Computed values

r²SCAN run on SnAuGd(10-10) surface in P63mc, 12.1 Å film finished: workfunction = 4.72 eV
r²SCAN run on Ru2Co2CuAl5 in P4/mmm, (110) surface, 6.3 Å film (remark: doubtful: the cells may be in different spin or electronic states, so their differences needn't come from the stated change) finished: surface formation energy = 2.13 J/m2
HISS run on Sc2AsSe(11-20) surface in R-3m, 9.5 Å film finished: calculated bandgap energy = 0.00 eV
GGA-PBEsol run on Ba6Ni2S3O5 in C2 finished: ρ_calc = 5.221 g/cm3, average nearest-neighbor distance = 2.334 Å, unit cell dimension a = 11.96 Å, unit-cell edge length b = 8.596 Å, cell length c = 7.402 Å, interaxial angle β in the conventional cell = 110.9 degrees
HISS run on ZnCaAsH in R-3m finished: calculated bandgap energy = 1.82 eV
r²SCAN run on Pt8Al in I4/mmm, (100) surface, 4.1 Å film finished: DOS near EF (about ±0.2 eV) = 1.808 states/eV per atom
r²SCAN run on IrTi2Si2 in P4/mbm finished: unit cell dimension a = 6.103 Å, cell length c = 3.913 Å
HSE run on SrVO3 in P21/m, (010) surface, 5.9 Å film finished: average nearest-neighbor distance = 1.888 Å, slab thickness between the outermost nuclei = 4.473 Å, shortest interatomic distance d_min = 1.688 Å
GGA-PBEsol run on LaPt3Cu2 in P6/mmm, neutral Pt interstitial, 36-atom cell, from the pure elements finished: defect formation energy = 0.83 eV
HSE run on Hf6VSb2 in P31m, neutral Hf-on-Sb antisite, 27-atom cell finished: DOS near EF (about ±0.4 eV) = 0.634 states/eV per atom
PBEsol+DMFT run on NiMnRh4Se12 in P-1 finished: maximum long-time d-shell magnetic moment in the paramagnetic phase = 1.101 Bohr magnetons, largest unscreened (instantaneous) d-shell local moment = 2.125 Bohr magnetons, quasiparticle mass enhancement 1/Z = 1.709
HSE12 run on Sc4Zn3Al in R-3m, (11-20) surface, 9.4 Å film finished: DOS near EF (about ±0.2 eV) = 0.620 states/eV per atom